SiH(CH3)3* → Si(CH3)3* + H* on Mo(110) precovered with 8.0 Cl/nm², supercell area of 1.12 nm²
functional: optB88-vdW//rev-vdW-DF2
remark: the same calculation in rev-vdW-DF2 missed its lab check on clean surfaces' barriers; the layer rearranges into a higher form than its reference, and a lower one may exist; the clean surface's value is doubtful
change in apparent activation energy relative to the clean surface, both measured from the gas phase: 0.56 eV

reaction Ru(C2H5)Cp(CO)2* → Ru(C2H4)Cp(CO)2* + H* on Ru(10-15) precovered with 8.9 O per nm², supercell area of 1.69 nm²
functional: RPBE//rev-vdW-DF2
remark: the layer has a lower arrangement that the search missed; the layer rearranges into a higher form than its reference, and a lower one may exist; the search may have missed a lower arrangement of the layer; it binds differently on the clean surface; further bonds break past the saddle
change in apparent activation energy relative to the clean surface, both measured from the gas phase: 1.36 eV